When monoclinic AgAl9P4Se8 (No. 5) is calculated with DFT-r2SCAN, the volume is 23.2 Å³ per atom.